La2WO6 [Pmn21], W on La's site, site 4b at 0.16 0.01 0.51 by r²SCAN with HSE06 band edges (remark: further charges may be stable) -> (3+/2+) triple donor level below the conduction band 1.03 eV, (2+/+) double donor level below the conduction band 0.64 eV
triclinic Hf7TiO16 [P1], Ti_i center by r²SCAN with HSE06 band edges (remark: further charges may be stable) -> (3+/2+) triple donor level below the conduction band 1.51 eV
stannite-type Cu2HgSiTe4, P_Si center by HSE -> (+/0) donor level below the conduction band 0.29 eV
YAG (Y3Al5O12) [Ia-3d], Ti_Al center, site 16a at 0 0 0 by DD-RSH-CAM (remark: this method failed its lab check on such levels) -> (0/−) acceptor level below the conduction band 0.77 eV